HSE06 predicts that an arsenic-on-nitrogen substitution (As_N) in β-Si3N4 (charge -1, spin 1/2, on the N site with 3 Si at a mean 1.74 Å, about C1 symmetry, nucleus: Si with 4 N at 1.73 to 1.76 Å, 3.17 Å from the atom with the most spin) (remark: this charge is never the stable one; the isotropic part lacks core polarization) has a smallest-magnitude principal value of the ²⁹Si hyperfine tensor of -78.0 MHz, a ²⁹Si A-tensor principal component of second-largest magnitude of -78.3 MHz and a ²⁹Si A-tensor eigenvalue of greatest magnitude of -89.1 MHz. HSE06 gives the antimony–carbon complex (Sb_Si–C_i) in diamond cubic Si in Fd-3m (charge +2, spin 1/2, about Cs symmetry, nucleus: Si with 4 Si at 2.33 to 2.36 Å, 3.36 Å from the atom with the most spin, mean of 2 alike) (remark: the isotropic part lacks core polarization) a smallest-magnitude principal value of the ²⁹Si hyperfine tensor of -14.9 MHz, a ²⁹Si A-tensor principal component of second-largest magnitude of -15.3 MHz and a ²⁹Si A-tensor eigenvalue of greatest magnitude of -30.7 MHz. HSE06 predicts that the aluminum–hydrogen complex (Al_Si–H_i) in 4H-SiC (4H polytype, charge -1, spin 1/2, on the quasi-cubic site of Si, about Cs symmetry, nucleus: Si with 4 C at 1.85 to 1.90 Å, 3.89 Å from the atom with the most spin, mean of 2 alike) (remark: this charge is never the stable one; the isotropic part lacks core polarization) has a smallest-magnitude principal value of the ²⁹Si hyperfine tensor of -36.1 MHz, a ²⁹Si A-tensor principal component of second-largest magnitude of -36.3 MHz and a ²⁹Si A-tensor eigenvalue of greatest magnitude of -49.6 MHz. HSE06 predicts that As on Si's site next to interstitial O in α-quartz SiO2 in P3221 (charge 0, spin 1/2, about C1 symmetry, nucleus: Si with 4 O at 1.61 Å, 3.25 Å from the atom with the most spin) (remark: the isotropic part lacks core polarization) has a smallest-magnitude principal value of the ²⁹Si hyperfine tensor of 0.58 MHz, a ²⁹Si A-tensor principal component of second-largest magnitude of 0.60 MHz and a ²⁹Si A-tensor eigenvalue of greatest magnitude of -0.65 MHz.